First-principles data

DFT (r2SCAN) gives Mn2GaCr3S8 [R-3m] a hole effective mass in the ab plane of 1.8 m0 and a mh* (∥ c) of 7.5 m0. r²SCAN+rVV10 predicts that SmYGeI2 [P3m1] has a hole effective mass in the ab plane of 0.68 m0 and a mh* (∥ c) of 8.8 m0. r²SCAN+rVV10 gives Na2Pb3PuS6 [C2/m] a hole mass 5° off [101] of 0.42 m0, a hole mass 5° off [10−1] of 1.3 m0 and a mh* (∥ b) of 2.8 m0. DFT (r2SCAN) predicts that La3AuSiS7 [P63] has a hole effective mass in the ab plane of 26 m0 and a mh* (∥ c) of 0.30 m0.